Computed values

r2SCAN run on InCo2Ir2Hf2Si [P-4m2] finished: density of states within about 0.2 eV of the Fermi level = 0.609 states/eV per atom
PBEsol+DMFT run on CoCr8 [I4/mmm], +1.5% biaxial strain parallel to (001) finished: calculated band gap = 0.00 eV
WC run on MgCl2, sheet finished: electron affinity = 1.96 eV
PBEsol run on K2TeCl4Br2 [I4/mmm] finished: calculated smallest direct gap = 2.439 eV